First-principles data

quartz (SiO2) [P3_221, trigonal], defect pair of a P dopant on a Si site and an O vacancy, μ_tot(q = +1) = 0 μB, μ_tot(q = 0) = 1 μB, q = 0 in a metastable atomic configuration | r2SCAN (remark: one vibration describes it poorly; from an extrapolated curve; such barriers missed their lab check, and real ones can be far lower) | classical electron capture barrier at charge +1 from the configuration coordinate diagram 0.01 eV | Marcus barrier height for electron trapping at the defect with charge +1 0.00 eV | nonradiative hole capture barrier in the Marcus approximation, charge state 0 before capture 0.66 eV
HfO2 [Pca21], interstitial H, net spin 1 μB at charge 0 and 0 μB at charge -1, in a metastable form at charge 0 | r2SCAN (remark: one charge is never the lowest (negative U); from an extrapolated curve; such barriers missed their lab check, and real ones can be far lower) | classical electron capture barrier at charge 0 from the configuration coordinate diagram 0.07 eV | classical barrier to hole trapping by the defect in charge state -1, from configuration-coordinate curves 0.01 eV
4H-SiC [P63mc], Be on C's site, on the quasi-cubic site of C, net spin 1 μB at charge -1 and 0 μB at charge -2 | HSE06 (remark: the same atoms are lower as another defect; such barriers missed their lab check, and real ones can be far lower) | classical electron capture barrier at charge -1 from the configuration coordinate diagram 0.16 eV | Marcus barrier height for electron trapping at the defect with charge -1 0.15 eV | nonradiative hole capture barrier in the Marcus approximation, charge state -2 before capture 1.96 eV
monoclinic ZrO2, Rh dopant on a Zr site, μ_tot(q = -4) = 1 μB, μ_tot(q = -5) = 0 μB, q = -5 in a metastable atomic configuration | DD-r2SCAN (remark: one charge is never the lowest (negative U); it has rearranged away from the named sites; a lower electronic state was found; one vibration describes it poorly; such barriers missed their lab check, and real ones can be far lower) | classical electron capture barrier at charge -4 from the configuration coordinate diagram 0.35 eV | Marcus barrier height for electron trapping at the defect with charge -4 0.22 eV
α-Al2O3 [R-3c], Ru on Al's site, net spin 2 μB at charge +1 and 1 μB at charge 0 | HISS (remark: from an extrapolated curve; such barriers missed their lab check, and real ones can be far lower) | classical barrier to hole trapping by the defect in charge state 0, from configuration-coordinate curves 1.03 eV
GaN, Sb dopant on a Ga site, overall spin moment 0 μB when the defect charge is +2, 1 μB when it is +1 | DD-r2SCAN (remark: such barriers missed their lab check, and real ones can be far lower) | classical barrier to hole trapping by the defect in charge state +1, from configuration-coordinate curves 0.99 eV
zinc-blende SiGe [F-43m, cubic], Ge vacancy, ordered-alloy cell, N↑ − N↓ equivalent to 1 μB with defect charge -1 and 2 μB with defect charge -2 | HSE06 (remark: the same atoms are lower as another defect; the spin is unsure; such barriers missed their lab check, and real ones can be far lower) | classical electron capture barrier at charge -1 from the configuration coordinate diagram 0.01 eV | Marcus barrier height for electron trapping at the defect with charge -1 0.01 eV | nonradiative hole capture barrier in the Marcus approximation, charge state -2 before capture 0.58 eV
rutile TiO2 [P42/mnm], Ag on Ti's site, net spin 0 μB at charge +1 and 1 μB at charge 0 | DD-r2SCAN (remark: the same atoms are lower as another defect; depends on the cell's size; the host also self-traps holes; such barriers missed their lab check, and real ones can be far lower) | classical barrier to hole trapping by the defect in charge state 0, from configuration-coordinate curves 0.00 eV | nonradiative hole capture barrier in the Marcus approximation, charge state 0 before capture 0.00 eV
InGaZnO4 [P2/m, monoclinic], Re dopant on a Ga site, cation-ordered cell, M = 2 μB at charge +2, M = 3 μB at charge +1 | HSE06 (remark: from an extrapolated curve; such barriers missed their lab check, and real ones can be far lower) | classical electron capture barrier at charge +2 from the configuration coordinate diagram 0.26 eV | Marcus barrier height for electron trapping at the defect with charge +2 0.25 eV | classical barrier to hole trapping by the defect in charge state +1, from configuration-coordinate curves 0.42 eV | nonradiative hole capture barrier in the Marcus approximation, charge state +1 before capture 0.34 eV
bixbyite In2O3, S dopant on an O site, overall spin moment 0 μB when the defect charge is +2, 1 μB when it is +1 | DD-r2SCAN (remark: a lower electronic state was found; one charge is never the lowest (negative U); the host also self-traps holes; such barriers missed their lab check, and real ones can be far lower) | classical barrier to hole trapping by the defect in charge state +1, from configuration-coordinate curves 0.00 eV
Si, interstitial vanadium, overall spin moment 4 μB when the defect charge is +1, 5 μB when it is 0 | DD-r2SCAN (remark: the spin is unsure; this level is far from its measurements; such barriers missed their lab check, and real ones can be far lower) | classical electron capture barrier at charge +1 from the configuration coordinate diagram 0.87 eV | Marcus barrier height for electron trapping at the defect with charge +1 0.64 eV
zinc-blende GaAs [F-43m], Cr on Ga's site, net spin 3 μB at charge 0 and 4 μB at charge -1 | HISS (remark: from an extrapolated curve; such barriers missed their lab check, and real ones can be far lower) | classical electron capture barrier at charge 0 from the configuration coordinate diagram 1.78 eV | classical barrier to hole trapping by the defect in charge state -1, from configuration-coordinate curves 0.24 eV
HfZrO4 [Pc, monoclinic], Co dopant on a Hf site, overall spin moment 4 μB when the defect charge is -1, 3 μB when it is -2 | DD-r2SCAN (remark: a real capture probably passes through an excited state; from an extrapolated curve; such barriers missed their lab check, and real ones can be far lower) | classical electron capture barrier at charge -1 from the configuration coordinate diagram 1.82 eV
β-Si3N4 [P6_3/m, hexagonal], N antisite on the Si site, overall spin moment 1 μB when the defect charge is -4, 0 μB when it is -5 | r2SCAN (remark: one charge is never the lowest (negative U); the same atoms are lower as another defect; an unsure charge correction; such barriers missed their lab check, and real ones can be far lower) | classical electron capture barrier at charge -4 from the configuration coordinate diagram 0.06 eV | Marcus barrier height for electron trapping at the defect with charge -4 0.05 eV
zircon-type HfSiO4, Hf vacancy, overall spin moment 1 μB when the defect charge is +1, 0 μB when it is 0 | DD-r2SCAN (remark: the carrier changes its orbital on the way; from an extrapolated curve; such barriers missed their lab check, and real ones can be far lower) | classical barrier to hole trapping by the defect in charge state 0, from configuration-coordinate curves 0.02 eV
β-Ga2O3 [C2/m], Ag on Ga's site, on the Ga site with 6 O neighbours at a mean 2.00 Å, net spin 2 μB at charge 0 and 1 μB at charge -1 | DD-r2SCAN (remark: from an extrapolated curve; such barriers missed their lab check, and real ones can be far lower) | classical electron capture barrier at charge 0 from the configuration coordinate diagram 0.67 eV